## a-SiC:H (42 at.% H, Si₄₀C₄₄H₆₀), reaction Si-H + H2O → Si-OH + H2 of one molecule with one Si-H bond, at one 1.48 Å bond picked as typical, with the attacked Si bonded to H at 1.48, C at 1.85, C at 1.87 and C at 1.89 Å, and the leaving H to 1 Si, with the molecule beside it, before it reacts
r2SCAN+rVV10 results
remark: the glass is a bond-switching model
separation between the Si under attack and the departing H: 1.48 angstrom
interatomic distance from the attacked Si center to the O of the reacting molecule: 5.40 angstrom
internuclear distance r from the transferred H to the O of the attacking molecule: 0.97 angstrom
distance between the leaving H and the transferred H: 4.02 angstrom